Calculations on Li2SO4·H2O (P21) with optB88-vdW yield an enthalpy of formation of -1.73 eV atom⁻¹. In the lab, it shows a formation enthalpy of -411.57 kcal/mol for Li2SO4(H2O), or -1.7847 eV/atom (298 K).